CsNaPtAs2(100) surface (space group Cmcm), 13.6 Å thick layer
functional: DFT (PBEsol)
ionization energy: 2.6 eV

W2TiVO8 (space group P2/m), neutral v_O center (next to 2 V and 1 W), supercell of 24 atoms
functional: PBEsol+DMFT
remark: not the ground state
largest lasting moment of a d shell in the paramagnet: 2.780 μB
largest instantaneous moment of a d shell: 2.974 μB

BeZn2Hg2Te5 (space group P1)
functional: hybrid DFT (HSE06)
density: 6.590 g/cm³
mean distance to the nearest neighbour: 2.589 Å
lattice constant a: 6.208 Å
lattice constant b: 7.573 Å
lattice constant c: 7.589 Å
mean distance from Zn to its 4 nearest neighbours: 2.667 Å

SrThBr6 (space group Pmma), sheet, 1 layer
functional: rVV10
hole mass (harmonic mean over directions): 0.949 m_e

Pd5AuAs (space group P4/mmm)
functional: DFT (r2SCAN)
volume: 16 Å³/atom

Si4Ge3Sn (space group Pmm2), neutral Ge vacancy (site 1 of 2), 32-atom cell
functional: DFT (PBEsol)
remark: doubtful
net spin moment of the cell: 0.345 μB
largest spin moment on one atom: 0.027 μB

BaHfSe3(010) surface (space group Cmcm), 10.7 Å thick layer
functional: DFT (r2SCAN)
surface energy: 0.3 J/m2

La4In3(10-10) surface (space group R-3), 8.4 Å thick layer
functional: hybrid DFT (HSE06)
work function: 3.1 eV

HfTe (space group P4/nmm), sheet, 3 layers
functional: rVV10
cleavage energy: 0.6 J/m2

Hf4Ni7PdSn4 (space group P-43m)
functional: DFT (PBEsol)
energy of formation: -0.5 eV/atom

Nb2Co3Al(10-10) surface (space group P6_3/mmc), 8.4 Å thick layer
functional: HSEsol
work function: 4.4 eV

NbPt5Cu2 (space group C2/m)
functional: BEEF-vdW
density of states within about 0.4 eV of the Fermi level: 0.617 states/eV per atom

Pb7S2Se2Te3 (space group C2/m), neutral V_Pb center (site 4 of 4), supercell of 42 atoms
functional: hybrid DFT (HSE06)
calculated widest gap near the Fermi level: 1.211 eV
calculated gap between filled and empty levels: 0.000 eV

Rb3HCl2(11-20) surface (space group P-3m1), 9.0 Å thick layer
functional: DFT (PBEsol)
surface energy: 0.2 J/m2

ordered WGe0.5Si1.5 (space group Immm)
functional: DFT (PBEsol)
energy of formation: -0.3 eV/atom

MgSn3 (space group I4/mmm)
functional: DFT (r2SCAN)
density of states within about 0.4 eV of the Fermi level: 0.473 states/eV per atom